First-principles data

1. SrIr4Ga2Ge4 [I-42m]: r²SCAN energy above hull 0.0 meV/atom, cohesive energy 5.24 eV/atom, density 10.7 g/cm³, formation energy with spin-orbit coupling -0.544 eV/atom
2. Zn2Mg2Ca3 [No. 12]: r²SCAN electrons per atom (filled shells, Zn 3d) 10, band centre from the Fermi level (filled shells, Zn 3d) -7.42 eV
3. GaNa2As2 [No. 12]: r²SCAN volume 23.2 Å³/atom
4. Mg2Cs2Te3 [No. 12]: r2SCAN+rVV10 volume 40.0 Å³/atom
5. TaMoSi [P-62m]: r²SCAN states at the Fermi level per eV per atom of its element (Ta 5d) 0.23, states at the Fermi level per eV per atom of its element (Mo 4d) 0.56, states at the Fermi level per eV per atom of its element (Si 3p) 0.072
6. Ga7ZnSr2 [No. 115]: r²SCAN reflectance (450 nm) 60 %, reflectance (550 nm) 58 %, reflectance (633 nm) 59 %, reflectance (650 nm) 58 %
7. MoTiRb2N4 [No. 82]: r²SCAN quadrupole coupling size (Mo) 0.669 MHz, highest NQR line (Mo) 0.201 MHz, field gradient Vzz (N) -1.52 ×10²¹ V/m², field gradient's asymmetry (N) 0.36, quadrupole coupling size (N) 0.753 MHz, highest NQR line (N) 0.632 MHz
8. RbLi2B3H12 [No. 180]: r²SCAN electron mass (in the ab plane) 0.52 m_e, electron mass (along c) 0.61 m_e